Calculated properties

r2SCAN+rVV10 gives the reaction GeH4(g) + H* → GeH3* + H2(g) (exchange with a surface group; the two bonds swap partners) at a surface Si atom on H-covered Si(001)-2×1, strained by +3.0% in its plane (cell cross-section 2.51 nm² parallel to the surface) a d_Ge-Si (new bond, final state) of 2.39 Å.